Computed values

1. bare Mo(110), C atom (in CO; bonded to O, and to 3 Mo of the surface; one of 2 alike) of the adsorbed product of the step W(CO)5* → W(CO)4* + CO* (earlier: W(CO)6 dissociates at its bond to CO), coverage 0.89 per nm²: r2SCAN+rVV10 (remark: the product may have lower forms) C–O bond length 1.26 Å, shortest adsorbate–surface C–Mo distance 1.95 Å, longest adsorbate–surface C–Mo bond 2.34 Å, z − z(top heavy atom of the adsorbate-free surface) 1.4 Å
2. the gas-phase reaction Cr(CO)5(thf) → Cr(CO)5 + THF, thf: tetrahydrofuran: a collision-limit estimate on r2SCAN-D4//PBE0-D3(BJ) (remark: not checked against measurements) upper bound on log10(k∞/s⁻¹) at 200 °C 7.2, upper bound on log10(k∞/s⁻¹) at 300 °C 9.2, upper bound on log10(k∞/s⁻¹) at 400 °C 10.6
3. Ge(110) surface with H termination, reaction Ge2H6(g) + H* → GeH3* + GeH4(g) (exchange with a surface group; the molecule's Ge atom gives one of its own H atoms to the leaving group, and takes the surface's) at a surface Ge atom, 1.36 nm² cell: transition-state theory on ωB97M-V//r2SCAN+rVV10 (remark: not checked against measurements) log10 r (r in s⁻¹ per free site), from the gas phase at 1 Torr and 300 °C -9.1, log10 r (r in s⁻¹ per free site), from the gas phase at 1 Torr and 400 °C -7.2, log10 r (r in s⁻¹ per free site), from the gas phase at 1 Torr and 500 °C -5.8, log10[k(300 °C)/s⁻¹], starting from the adsorbed state -1.0, log10[k(400 °C)/s⁻¹], starting from the adsorbed state 1.1, log10[k(500 °C)/s⁻¹], starting from the adsorbed state 2.7
4. gaseous IrCp(CO)(CNMe), name: carbonyl(cyclopentadienyl)(methyl isocyanide)iridium: PBE0-D3(BJ)//ωB97X-D3(BJ) (remark: not checked against measurements) vertical ionization energy 6.72 eV, adiabatic IE 6.55 eV
5. Sc_Ga + O_N complex at the (21-30)-plane 180° domain wall in wurtzite GaN, an IDB* with a kink every 2½ cells, whose step moves those kinks, charge +1, defect at (0.333, 0.667, 0) and (-0.333, 0.333, 0) of the non-polar parent's cell, one defect per 87 Å² of wall: r2SCAN on r2SCAN+rVV10 geometries (remark: not checked against measurements; uncorrected for its images' field, which can attract the wall) defect–domain-wall binding energy (positive = attractive) 0.275 eV, energy difference between the two domains (absolute value) 0.000 eV
6. Er impurity replacing Hf at the 180° DW on (010) in the polar o-phase (Pca2_1) of Hf0.5Zr0.5O2, with the tetragonal pattern reversed and the polar layers in register, which is locally Pbca, cations ordered in planes that alternate along c, charge -1, defect at (0, 0, 0) of the non-polar parent's cell, one defect per 53 Å² of wall: HSE06 on r2SCAN+rVV10 geometries (remark: not checked against measurements; uncorrected for its images' field, which can attract the wall) defect–domain-wall binding energy (positive = attractive) 0.046 eV, energy difference between the two domains (absolute value) 0.001 eV
7. gaseous MnBr(CO)2, name: bromodicarbonylmanganese: binary-encounter-Bethe (BEB) theory on Hartree-Fock orbitals with an ωB97M-V threshold (remark: not checked against measurements; Hartree-Fock's electronic state may differ from DFT's) electron-impact TICS at 8 eV 0.0569 Å², electron-impact TICS at 10 eV 0.285 Å², electron-impact TICS at 12 eV 0.960 Å², electron-impact TICS at 15 eV 2.39 Å², electron-impact TICS at 20 eV 4.53 Å², electron-impact TICS at 30 eV 8.05 Å²
8. ordered In0.125Al0.875N (Cm), oxygen on the nitrogen site (ON), an ordered alloy, on the 4b site with 3 Al + 1 In neighbours at a mean 1.92 Å, with the pure elements as reservoirs: rev-vdW-DF2 with HSE06 band edges (remark: not checked against measurements) energy of defect formation with the Fermi level at the gap centre -2.71 eV, q minimizing the formation energy E_f(q) at EF = Eg/2 above the VBM 1 e
9. Re7B3 (P6_3mc), r2SCAN structure: HSE06 resistivity–mean free path product for transport along a, constant-λ approximation 17.6 ×10⁻¹⁶ Ω m², (ρ₀λ)_c, constant mean free path 14.1 ×10⁻¹⁶ Ω m², resistivity scaling figure of merit ρλ (constant-λ approximation, from orientation-averaged σ) 16.2 ×10⁻¹⁶ Ω m²
10. isolated neutral Cr–Se atom pair, lowest electronic state found, the interaction energy over the bare nuclei's repulsion: scalar-relativistic r2SCAN (remark: not checked against measurements) screening function χ at an internuclear separation of 1.2 Å 0.00446, screening function χ at an internuclear separation of 1.3 Å 0.00305, screening function χ at an internuclear separation of 1.4 Å 0.00199, screening function χ at an internuclear separation of 1.5 Å 0.00121, screening function χ at an internuclear separation of 1.6 Å 0.000634, screening function χ at an internuclear separation of 1.8 Å -7.66e-05
11. shorted metal-ferroelectric-metal structure of Pca2_1 Hf0.5Zr0.5O2(001) with Hf(0001) as top and bottom electrodes, 8 cation planes thick, ordered alloy, hcp Hf strained to fit the film, abrupt single-domain model, polarization counted from cubic fluorite: PBEsol with a finer k-mesh on r2SCAN+rVV10 geometries (remark: the same calculation in r2SCAN+rVV10 missed its lab check; the electrode is strained by up to 5.1%; includes any change in the interface's bonding) switching-induced shift of the electron injection barrier (P away from minus toward the electrode) -0.38 eV
12. the gas-phase reaction B(NEt2)3 → B(NEt2)2 + NEt2: a collision-limit estimate on ωB97M(2)//PBE0-D3(BJ) (remark: not checked against measurements) upper bound on log10(k∞/s⁻¹) at 200 °C -28.3, upper bound on log10(k∞/s⁻¹) at 300 °C -19.5, upper bound on log10(k∞/s⁻¹) at 400 °C -13.3
13. rocksalt zirconium mononitride, hydrogen interstitial migration, path: the lowest for long-range travel: PBEsol (remark: not checked against measurements) lowest principal value of the migration dipole tensor, P_saddle − ⟨P_ground⟩ with the ground state averaged over its orientations (positive when it dilates the lattice) -2.7 eV, intermediate principal value of the saddle-point elastic dipole tensor relative to the orientation-averaged ground state (positive = expansive) 4.8 eV, maximum eigenvalue of the elastic dipole difference P_saddle − ⟨Pgs⟩, with ⟨ ⟩ the average over orientations (positive = expansive) 6.8 eV
14. clean AlAs(001) beta2(2x4), reaction 2 As (top layer) → As2(g) + a dimer vacancy (desorption of a group V dimer) at the two atoms of one dimer (bare As and bare As), the dimer is a top one, 2.57 nm² cell: r2SCAN+rVV10 (remark: for the first to leave a perfect terrace) zero-point energy correction to the reaction energy to the separated products -0.05 eV
15. C40 molybdenum disilicide, interstitial titanium atom (Ti_i): r²SCAN nearest-neighbour Ti–Si distance, charge state +2 2.22 Å
16. HfO2 (hafnium dioxide) (Pca2_1), boron on the oxygen site (BO), on the 4a site with 3 Hf + 1 O neighbours at a mean 2.21 Å: r²SCAN number of unpaired spins in charge state +5 0.0, number of unpaired spins in charge state +3 0.0, number of unpaired spins in charge state +2 1, number of unpaired spins in charge state +1 0.0, number of unpaired spins in charge state 0 1, number of unpaired spins in charge state -1 0.0
17. fluorite calcium fluoride, oxygen-vacancy pair (OF–VF), charge 0, atom: F with 4 Ca at 2.31 to 2.51 Å, 2.5 Å from the defect: PBEsol ΔSCF on r2SCAN geometries (remark: such values missed their lab check, which had only other elements) binding-energy shift of the F 1s photoemission peak from its position in the defect-free material 0.24 eV
18. Si3H8 adsorbed on Si-terminated CoSi2(111) precovered with 6.3 CH2CHCH2 per nm², 1.12 nm² cell: rev-vdW-DF2 (remark: the surface itself rearranges; the search may have missed a lower arrangement of the layer) longest silicon-hydrogen bond length in the adsorbate 1.50 Å, length of the Si–Si bond in the adsorbed state 2.35 Å
19. orthorhombic HfO2(100) on amorphous SiO2, Si atom (bonded to 4 O at 1.60 to 1.63 Å; 0.6 Å into the amorphous SiO2 from the interface) in a stack: PBEsol ΔSCF on HSE06 geometries (remark: atoms' shifts narrowly missed their lab check; one small model of the interface; the frozen core made Si's shifts 12% too large in test molecules) ΔEB(Si 2p) referenced to the average line position inside the a-SiO2 layer -0.76 eV, initial-state shift ΔEB of the Si 2p level relative to its mean in the interior of the amorphous SiO2 -0.25 eV, core-hole screening contribution to the Si 2p shift with respect to the average line in the interior of the amorphous SiO2 -0.51 eV
20. InGaZnO4 in the amorphous state, Zn atom (bonded to 6 O; 3.34 Å from the defect) at an O vacancy (charge +2; the missing O was bonded to 2 In and 2 Ga; nearest metals Ga at 2.2 Å, In at 2.3 Å, Ga at 2.3 Å, In at 2.7 Å and Zn at 3.0 Å): r²SCAN (remark: such values missed their lab check; a learned potential made the glass; includes a lasting rearrangement of the glass) QCC C_Q for Zn-67 -12.4 MHz, electric-field-gradient (EFG) asymmetry η 0.38
21. P21/c monoclinic ZrO2 with 6.25% Y and 3.12% Ge cation-site substitution and 1.56% compensating O-site vacancies, stress-free, one quasi-random Zr29Y2GeO63 cell: PBEsol (remark: not checked against measurements) relative energy with respect to the ferroelectric Pca2_1 phase -38.8 meV per formula unit
22. gaseous FeBr2⁻, quartet, anion of: iron dibromide: ωB97X-D3(BJ) harmonic vibrational frequency of mode 1 of 4 (ascending order) 77 cm-1, harmonic vibrational frequency of mode 2 of 4 (ascending order) 77 cm-1, harmonic vibrational frequency of mode 3 of 4 (ascending order) 176 cm-1, harmonic vibrational frequency of mode 4 of 4 (ascending order) 328 cm-1
23. a-Si3N4 (NH2 areal density = 4.3 nm⁻², NH areal density = 4.3 nm⁻²), etch step (*N)3Si(NH2) + H2O(g) → (*N)3Si(OH) + NH3(g) (H2O replacing NH2), at the Si that starts bonded to N at 1.73, N at 1.73, N at 1.79 and N at 1.79 Å, whose 1.73 Å bond breaks, 1.16 nm² cell: HSE06-D3(BJ)//r2SCAN+rVV10 (remark: r2SCAN+rVV10 missed its lab check on barriers; its edge-sharing tetrahedra may be unusually reactive; one patch of a glass that a learned potential made; one site of one small amorphous model; the surface is metastable, as it has a lower form) activation energy from the adsorbed state 1.46 eV, E(TS) − E(separated reactants) 0.69 eV, backward barrier from the surface-bound products 1.53 eV
24. HCl adsorbed on hydroxylated α-Al2O3(0001), with 15.3 bridging OH per nm², coverage 0.73 per nm², intact: r2SCAN+rVV10 (remark: not checked against measurements; at best metastable, as a reacted form is lower in r2SCAN+rVV10) adsorption energy E_ads (negative = exothermic) -0.50 eV